According to MACE-MPA-0 (machine-learned potential), ZnIrMg2O6 (R3) (+1.5% shear strain between [11-20] and [0001]) has an E$_{strained}$ − E$_{unstrained}$ of 0.232 meV/atom and a tangential stress of 0.450 GPa.
According to PET-OMat-S (machine-learned potential), NpGa$_3$ (P4/mmm) (uniaxial strain ∥ [110]: +2.25%, transverse dimensions constant) (remark: not the ground state) has an E$_{strained}$ − E$_{unstrained}$ of 3.919 meV/atom and an axial stress under uniaxial loading (tensile positive) of 2.707 GPa.
At the PET-OMat-S (machine-learned potential) level, WTeO$_6$ (P6/mmm) (biaxial ε$_∥$ = +2.4%, (11$\bar{2}$0) plane) shows an E$_{strained}$ − E$_{unstrained}$ of 20.10 meV/atom and an average of the two in-plane principal stresses (tension taken as positive) of 8.312 GPa.
According to MACE-MPA-0 (machine-learned potential), TiSiC$_2$ (P6$_3$mc) ([0001]–[11$\bar{2}$0] shear strain: +3.6%) has an E$_{strained}$ − E$_{unstrained}$ of 3.018 meV/atom and a tangential stress of 2.360 GPa.
At the r²SCAN level, Pt3O4 (Pm-3n) (-0.5% uniaxial strain along [001]) shows an E$_{strained}$ − E$_{unstrained}$ of 0.239 meV/atom and an axial stress under uniaxial loading (tensile positive) of -1.086 GPa.
At the GGA-PBEsol level, Sr2Zn3Al5 (P-4m2) (-1.5% biaxial strain in the (110) plane) shows an E$_{strained}$ − E$_{unstrained}$ of 3.517 meV/atom and an average of the two in-plane principal stresses (tension taken as positive) of -1.812 GPa.
According to GGA-PBEsol, Mg$_3$MoN$_4$ (Pmn2$_1$) (+1.5% biaxial (010) strain at constant perpendicular cell length) has an E$_{strained}$ − E$_{unstrained}$ of 4.534 meV/atom and an average of the two in-plane principal stresses (tension taken as positive) of 3.883 GPa.
At the PET-OMAD-S (machine-learned potential) level, W$_4$Ta$_3$Mo$_9$ (Pm$\bar{3}$m) (biaxial ε$_∥$ = +0.8%, (110) plane) shows an E$_{strained}$ − E$_{unstrained}$ of 2.363 meV/atom and an average of the two in-plane principal stresses (tension taken as positive) of 2.928 GPa.
At the PET-OMat-S (machine-learned potential) level, ScVIr$_6$ (P4/mmm) ([100]–[001] shear strain: +1.5%) shows an E$_{strained}$ − E$_{unstrained}$ of 2.197 meV/atom and a tangential stress of 3.175 GPa.
At the GGA-PBEsol level, NaScAs$_2$O$_7$ (C2) (+2% biaxial (001) strain at constant perpendicular cell length) shows an E$_{strained}$ − E$_{unstrained}$ of 5.926 meV/atom and an average of the two in-plane principal stresses (tension taken as positive) of 3.739 GPa.
At the GGA-PBEsol level, Ag$_3$GeF$_7$ (R3m) (-3% [11$\bar{2}$0] uniaxial strain) shows an E$_{strained}$ − E$_{unstrained}$ of 1.489 meV/atom and an axial stress under uniaxial loading (tensile positive) of -1.389 GPa.
At the rVV10 level, BTe$_3$O$_3$F$_{15}$ (P6$_3$/m) (biaxial ε$_∥$ = -1.5%, (0001) plane) shows an E$_{strained}$ − E$_{unstrained}$ of 1.150 meV/atom and an average of the two in-plane principal stresses (tension taken as positive) of -0.912 GPa.
At the PET-OMat-S (machine-learned potential) level, Cr$_4$Cu$_2$CN (Pmm2) (-0.75% [001] uniaxial strain) shows an E$_{strained}$ − E$_{unstrained}$ of 0.426 meV/atom and an axial stress under uniaxial loading (tensile positive) of -1.653 GPa.
According to r²SCAN, Ti$_3$MoAl$_2$ (P$\bar{3}$m1) (-0.75% [0001] uniaxial strain) has an E$_{strained}$ − E$_{unstrained}$ of 0.871 meV/atom and an axial stress under uniaxial loading (tensile positive) of -1.945 GPa.
At the Stillinger-Weber (force field) level, Cd$_2$Zn$_4$S$_2$TeSe$_3$ (Cm) (-2% [001] uniaxial strain) shows an E$_{strained}$ − E$_{unstrained}$ of 2.923 meV/atom and an axial stress under uniaxial loading (tensile positive) of -1.893 GPa.
According to PET-OMat-S (machine-learned potential), MgZn$_2$O$_3$ (I$\bar{4}$m2) (biaxial ε$_∥$ = +2%, (110) plane) has an E$_{strained}$ − E$_{unstrained}$ of 3.414 meV/atom and an average of the two in-plane principal stresses (tension taken as positive) of 2.158 GPa.
According to AM05, In$_4$P$_2$BiSb (Pmm2) (-1% [100] uniaxial strain) (remark: doubtful: the k-mesh, or the interpolation on it, may be too coarse) has an E$_{strained}$ − E$_{unstrained}$ of 0.648 meV/atom and an axial stress under uniaxial loading (tensile positive) of -0.645 GPa.
At the r²SCAN level, MgInSnSb (P4mm) (+0.75% [001] uniaxial strain) shows an E$_{strained}$ − E$_{unstrained}$ of 0.073 meV/atom and an axial stress under uniaxial loading (tensile positive) of -0.072 GPa.
At the r2SCAN-L level, ordered KTa$_{0.75}$Nb$_{0.25}$O$_3$ (Im$\bar{3}$m) (+2% biaxial (111) strain at constant perpendicular cell length) shows an E$_{strained}$ − E$_{unstrained}$ of 13.06 meV/atom and an average of the two in-plane principal stresses (tension taken as positive) of 8.491 GPa.
According to GGA-PBEsol, Zn$_4$AlGaO$_7$ (P6$_3$/mmc) (+3% biaxial (0001) strain at constant perpendicular cell length) has an E$_{strained}$ − E$_{unstrained}$ of 21.79 meV/atom and an average of the two in-plane principal stresses (tension taken as positive) of 10.21 GPa.
At the r²SCAN level, Cs2NiBrCl5 (I4mm) (+2.4% biaxial strain in the (001) plane, other dimensions held) shows an E$_{strained}$ − E$_{unstrained}$ of 2.036 meV/atom and an average of the two in-plane principal stresses (tension taken as positive) of 0.622 GPa.
At the r²SCAN level, an atomically thin sheet of antimony trisulfide (uniaxial strain of -0.8% parallel to the shortest primitive vector) shows an E$_{strained}$ − E$_{unstrained}$ of 0.443 meV/atom and a uniaxial stress as force per unit width (positive for tension) of -0.376 N/m.
At the MACE-MPA-0 (machine-learned potential) level, HfZr4CN4 (R3m) (+0.5% uniaxial strain along [1-100]) shows an E$_{strained}$ − E$_{unstrained}$ of 0.337 meV/atom and an axial stress under uniaxial loading (tensile positive) of 1.764 GPa.
At the r²SCAN level, Rb3TcO4 (I-42m) (-1% uniaxial strain along [100]) shows an E$_{strained}$ − E$_{unstrained}$ of 0.344 meV/atom and an axial stress under uniaxial loading (tensile positive) of -0.499 GPa.
At the PET-OMAD-S (machine-learned potential) level, Ni$_6$BBi$_2$ (Fm$\bar{3}$m) (+1% [110] uniaxial strain) shows an E$_{strained}$ − E$_{unstrained}$ of -0.093 meV/atom and an axial stress under uniaxial loading (tensile positive) of 0.282 GPa.
According to PET-OMat-S (machine-learned potential), AgNi$_8$In$_3$ (R3m) (biaxial ε$_∥$ = +1.5%, (10$\bar{1}$0) plane) has an E$_{strained}$ − E$_{unstrained}$ of 3.263 meV/atom and an average of the two in-plane principal stresses (tension taken as positive) of 2.504 GPa.
According to GGA-PBEsol, K2Cd2STeSe (Cm) (-0.75% biaxial strain in the (001) plane) has an E$_{strained}$ − E$_{unstrained}$ of 0.485 meV/atom and an average of the two in-plane principal stresses (tension taken as positive) of -0.248 GPa.
According to PET-MAD-S 1.6 (machine-learned potential), Ga$_2$B$_2$As$_3$Sb (P3m1) (biaxial ε$_∥$ = +2%, (10$\bar{1}$0) plane) has an E$_{strained}$ − E$_{unstrained}$ of 9.163 meV/atom and an average of the two in-plane principal stresses (tension taken as positive) of 3.617 GPa.
According to r²SCAN, iron antimonate (I4$_1$md) (biaxial ε$_∥$ = +1.2%, (001) plane) has an E$_{strained}$ − E$_{unstrained}$ of 3.245 meV/atom and an average of the two in-plane principal stresses (tension taken as positive) of 3.847 GPa.
At the PET-OMat-S (machine-learned potential) level, InNi4Ga3 (R-3m) (+4.5% uniaxial strain along [11-20], other dimensions held) shows an E$_{strained}$ − E$_{unstrained}$ of 16.10 meV/atom and an axial stress under uniaxial loading (tensile positive) of 8.026 GPa.
At the GGA-PBEsol level, MgZnTe2 (Pmn21) (+2% uniaxial strain along [100]) shows an E$_{strained}$ − E$_{unstrained}$ of 1.586 meV/atom and an axial stress under uniaxial loading (tensile positive) of 0.918 GPa.
According to GFN1-xTB (tight binding), Nb7Ru (Im-3m) (+1.5% uniaxial strain along [001]) has an E$_{strained}$ − E$_{unstrained}$ of 1.508 meV/atom and an axial stress under uniaxial loading (tensile positive) of 1.658 GPa.